Computed values

Formula  Case  Functional  Remark  Stable charge state at the VBM of amorphous In2O3 [e]  Stable defect charge for the Fermi level at the bottom of the conduction band of amorphous In2O3 [e]
O vacancy with added N near the amorphous HfO2/amorphous In2O3 interface  5.4 Å from interface 1 on the amorphous HfO2 side  r2SCAN meta-GGA  one site in one model; shallow levels aren't counted; the defect moves or rebonds away from this site; includes a wider rearrangement of the stack  4  -1